DFT results

gas-phase reaction e + Ti(SiH₃)₄ → SiH₃⁺ + Ti(SiH₃)₃ + 2e by B2GP-PLYP-D3(BJ)//ωB97X-D3(BJ) (remark: not checked against measurements) -> thermodynamic threshold (T = 0 K) 9.97 eV
the gas-phase dissociative ionization e⁻ + Sr(allyl) → Sr⁺ + allyl + 2 e⁻ by CCSD(T)//ωB97X-D3(BJ) (remark: not checked against measurements) -> thermodynamic threshold (T = 0 K) 7.18 eV
process SeO₂(OH)₂(g) + e⁻ → SeO(OH)₂(g) + O⁺(g) + 2e⁻ by ωB97M-V//ωB97X-D3(BJ) (remark: not checked against measurements) -> thermodynamic threshold (T = 0 K) 16.18 eV
the gas-phase dissociative electron attachment e⁻ + NiCp(allyl) → NiCp + allyl⁻ by B2GP-PLYP-D3(BJ)//ωB97X-D3(BJ) (remark: not checked against measurements) -> thermodynamic threshold (T = 0 K) 2.89 eV
the gas-phase dissociative electron attachment e⁻ + i-C3F7 → CF3CCF3⁻ + F, parent molecule: heptafluoroisopropyl radical by PBE0-D3(BJ)//ωB97X-D3(BJ) (remark: not checked against measurements) -> thermodynamic threshold (T = 0 K) 2.17 eV
gas-phase dissociative electron attachment e⁻ + nPrSH → nPr⁻ + SH, parent molecule: 1-propanethiol by ωB97M-V//ωB97X-D3(BJ) (remark: not checked against measurements) -> thermodynamic threshold (T = 0 K) 3.23 eV
O⁻ production by DEA to gas-phase RuO(OH)₂ with Ru(OH)₂ as the neutral fragment by ωB97M-V//ωB97X-D3(BJ) (remark: not checked against measurements; a ground state's spin is unsure) -> thermodynamic threshold (T = 0 K) 3.01 eV
gas-phase ion-pair formation e⁻ + Ru(Me-amd)2(CO)2 → Ru(Me-amd)(CO)2⁺ + Me-amd⁻ + e⁻, Me-amd: N,N'-dimethylacetamidinato by PBE0-D3(BJ)//ωB97X-D3(BJ) (remark: not checked against measurements; a ground state's spin is unsure) -> thermodynamic threshold (T = 0 K) 8.46 eV
the gas-phase dissociative ionization e⁻ + BH2(NEt2) → BH(NEt2) + H⁺ + 2 e⁻ by PBE0-D3(BJ)//ωB97X-D3(BJ) (remark: not checked against measurements) -> thermodynamic threshold (T = 0 K) 17.97 eV
the gas-phase ion-pair formation e⁻ + As(iPr)Cl2 → AsCl2⁻ + iPr⁺ + e⁻ by CCSD(T)//ωB97X-D3(BJ) (remark: not checked against measurements; a ground state's spin is unsure) -> thermodynamic threshold (T = 0 K) 8.19 eV
the gas-phase ion-pair formation e⁻ + Fe(C4H6)(CO) → Fe(CO)⁻ + 1,3-C4H6⁺ + e⁻, ligand: butadiene by ωB97M-V//ωB97X-D3(BJ) (remark: not checked against measurements; spin-contaminated) -> thermodynamic threshold (T = 0 K) 10.12 eV
gas-phase ion-pair formation e⁻ + InMe2(OH2) → InMe2⁻ + H2O⁺ + e⁻ by r2SCAN-D4//ωB97X-D3(BJ) (remark: not checked against measurements) -> thermodynamic threshold (T = 0 K) 11.51 eV
gas-phase dissociative ionization e⁻ + LaMe2(OH) → LaMe2⁺ + OH + 2 e⁻ by ωB97M-V//ωB97X-D3(BJ) (remark: not checked against measurements) -> thermodynamic threshold (T = 0 K) 10.51 eV
gas-phase dissociative electron attachment e⁻ + SiF2(OtBu) → SiF2⁻ + OtBu by B2GP-PLYP-D3(BJ)//ωB97X-D3(BJ) (remark: not checked against measurements) -> thermodynamic threshold (T = 0 K) 2.77 eV
electron-induced dipolar dissociation of gaseous TeO₂(OH) into O⁻ and TeO(OH)⁺ by PBE0-D3(BJ)//ωB97X-D3(BJ) (remark: not checked against measurements) -> thermodynamic threshold (T = 0 K) 9.95 eV
dissociative attachment of a free electron to RuOBr₄ (gas phase, products RuOBr₃⁻ and Br) by B2GP-PLYP-D3(BJ)//ωB97X-D3(BJ) (remark: not checked against measurements) -> thermodynamic threshold (T = 0 K) -2.08 eV
gas-phase dissociative electron attachment e⁻ + MoCpCl → MoCp⁻ + Cl by r2SCAN-D4//ωB97X-D3(BJ) (remark: not checked against measurements) -> thermodynamic threshold (T = 0 K) 4.21 eV
CClI₂⁺ + Br + 2e⁻ channel in electron ionization of gaseous CClBrI₂ by B2GP-PLYP-D3(BJ)//ωB97X-D3(BJ) (remark: this method's mean absolute error is over its lab check's limit) -> thermodynamic threshold (T = 0 K) 9.73 eV
the gas-phase dissociative ionization e⁻ + PdOF → PdO⁺ + F + 2 e⁻ by ωB97M-V//ωB97X-D3(BJ) (remark: not checked against measurements) -> thermodynamic threshold (T = 0 K) 12.50 eV
the gas-phase dissociative ionization e⁻ + SnCl3(StBu) → SnCl3 + StBu⁺ (rearranged) + 2 e⁻ by B2GP-PLYP-D3(BJ)//ωB97X-D3(BJ) (remark: not checked against measurements) -> thermodynamic threshold (T = 0 K) 9.24 eV
gas-phase dissociative electron attachment e⁻ + ZnMePh → ZnPh⁻ + CH3 by B2GP-PLYP-D3(BJ)//ωB97X-D3(BJ) (remark: not checked against measurements) -> thermodynamic threshold (T = 0 K) 1.95 eV
gas-phase dissociative electron attachment e⁻ + AlMe2(iPr) → AlMe(iPr)⁻ + CH3 by r2SCAN-D4//ωB97X-D3(BJ) (remark: not checked against measurements) -> thermodynamic threshold (T = 0 K) 2.42 eV
process CH₂CHO(g) + e⁻ → C₂H₃(g) + O⁺(g) + 2e⁻, parent molecule: vinoxy radical by B2GP-PLYP-D3(BJ)//ωB97X-D3(BJ) (remark: not checked against measurements) -> thermodynamic threshold (T = 0 K) 19.02 eV
gas-phase dissociative ionization e⁻ + SiH2(nBu) → SiH2 + nBu⁺ (rearranged) + 2 e⁻ by r2SCAN-D4//ωB97X-D3(BJ) (remark: not checked against measurements) -> thermodynamic threshold (T = 0 K) 9.84 eV
ZrCl₃⁺ + Br + 2e⁻ channel in electron ionization of gaseous ZrCl₃Br by B2GP-PLYP-D3(BJ)//ωB97X-D3(BJ) (remark: not checked against measurements) -> thermodynamic threshold (T = 0 K) 12.14 eV
gas-phase dissociative ionization e⁻ + BHMe2 → BHMe⁺ + CH3 + 2 e⁻ by ωB97M-V//ωB97X-D3(BJ) (remark: not checked against measurements) -> thermodynamic threshold (T = 0 K) 11.37 eV
the gas-phase dissociative electron attachment e⁻ + VOF3 → VOF2 + F⁻ by PBE0-D3(BJ)//ωB97X-D3(BJ) (remark: not checked against measurements) -> thermodynamic threshold (T = 0 K) 1.60 eV
gas-phase dissociative ionization e⁻ + SiMe(OH)3 → Si(OH)3⁺ + CH3 + 2 e⁻ by ωB97M-V//ωB97X-D3(BJ) (remark: not checked against measurements) -> thermodynamic threshold (T = 0 K) 10.81 eV
gas-phase dissociative electron attachment e⁻ + MeN=CH2 → H2CN⁻ + CH3, parent molecule: N-methylmethanimine by B2GP-PLYP-D3(BJ)//ωB97X-D3(BJ) (remark: not checked against measurements) -> thermodynamic threshold (T = 0 K) 2.53 eV
process e⁻ + SnF₂(OH) → SnF₂⁻ + OH (DEA, gas phase) by B2GP-PLYP-D3(BJ)//ωB97X-D3(BJ) (remark: not checked against measurements) -> thermodynamic threshold (T = 0 K) 0.47 eV
gas-phase dissociative electron attachment e⁻ + W(tBu)Cl5 → W(tBu)Cl4⁻ + Cl by B2GP-PLYP-D3(BJ)//ωB97X-D3(BJ) (remark: not checked against measurements) -> thermodynamic threshold (T = 0 K) -0.73 eV
H⁻ production by DEA to gas-phase InH₃(NH₃) with InH₂(NH₃) as the neutral fragment by r2SCAN-D4//ωB97X-D3(BJ) (remark: not checked against measurements) -> thermodynamic threshold (T = 0 K) 2.38 eV